Q: What does WC give for Rb6BiAsS8 (P-43m)?
A: The mean electron mass is 0.78 m_e.

Q: What does rVV10 give for ZnS2C2O6F6 (R-3)?
A: The mean electron mass is 1.36 m_e.